DFT results

## a-SiO<sub>2</sub> with an OH site density of 4.1 sites/nm², reaction [C2H3O2]* + MoOF4 → F* + [C2H3O2]MoOF3 at a full inhibitor layer of acetic acid (bound by AcOH + OH* → C2H3O2* + H2O; 3.4 per nm²), less one molecule per cell,, lateral cell area: 1.45 nm²
r2SCAN+rVV10 results
remark: not checked against measurements; from a constrained structure, not a true saddle; one patch of a glass that a learned potential made; the slab has a lower form
E<sub>TS</sub> relative to the separated reactants: -0.54 eV
reaction barrier from the adsorbed state: 0.55 eV